Computed values

Q: What does DFT (LDA) give for In<sub>2</sub>GaAlS<sub>6</sub> (space group #8)?
A: The hole mass (harmonic mean over directions) is 0.827 m_e.